First-principles data

RPBE predicts that a (111)-oriented surface of beta-Pd3Mg in Pm-3m, #221 (remark: on (111), next to Pd, at a higher saddle than the lowest, with the bond at 1.36 Å) has a RPBE transition-state energy for O2 dissociation of -0.38 eV.
HSE06 predicts that Ga2La4O9 cuspidine has a calculated VBM–CBM gap of 5.3 eV.
r²SCAN+rVV10 gives a (110)-oriented surface of SnGa4Sb2Te in I-42m, #121 a surface energy of 0.7 J m⁻².
PBEsol predicts that PdNiTe in Pnma, #62 has a mean atomic volume of 16 Å³ per atom.
r2SCAN gives Sn3BaO4 in P-62c, #190 a mean atomic volume of 20 Å³ per atom.
r2SCAN predicts that Al13Cr4Si4 in F-43m, #216 has a formation energy of -0.1 eV atom⁻¹.
HSE06, as a correction to r²SCAN+rVV10 gives a (001)-oriented surface of Sn4(CO3)I6·H2O in P21/m, #11 a HSE06 ionization potential of 5.39 eV and an electron affinity χ calculated with HSE06 of 2.70 eV.
r²SCAN+U+rVV10 gives MnSiO3 (manganese metasilicate) in C2/c, #15 a particle elongation (Gibbs–Wulff construction) of 1.22, an ECS flatness of 1.22, an area fraction of the dominant facet family in the Wulff shape of 52 %, an average surface energy of the equilibrium crystal shape of 1.14 J m⁻², a nanoparticle formation energy (size 5 nm) of -2.582 eV atom⁻¹ and a sphericity of the equilibrium crystal shape of 0.88.
r2SCAN predicts that a (130)-oriented surface of CoFe4 in I4/m, #87 has a WF of 3.9 eV.
r2SCAN gives CaV2O6 (calcium metavanadate) in Pnma, #62 a formation energy of -2.8 eV atom⁻¹. In the lab, CaV2O6 (C2/m) shows a formation enthalpy of -2329.3 kJ/mol (single crystal, 298 K).
PBEsol gives ZrRuSb in F-43m a density ρ of 8.47 g/cc, an energy above the convex hull of competing phases of 93 meV per atom and a total density of states (TDOS) at EF of 1.42 per eV per atom.
r²SCAN+U gives IrNiO4 in Cmmm, #65 a net magnetization of 0.0 μB/atom.